[GGA-PBE] CaNiO6Si2 clinopyroxene, ε_[001] = -1%, uniaxial: maximum spin magnetic moment on a single atom = 1.621 μB, E_strain = 0.634 meV per atom, axial stress under uniaxial loading (tensile positive) = -1.556 GPa
[r²SCAN] Co3FeO16P4 in Pm: maximum spin magnetic moment on a single atom = 4.160 μB
[r²SCAN] Mn3O8Sn in P63mc: maximum spin magnetic moment on a single atom = 2.940 μB
[GGA-PBE] FeLi2P2S6 in P312, (0001) plane strained biaxially by +1.5%, remaining dimensions unchanged: maximum spin magnetic moment on a single atom = 3.412 μB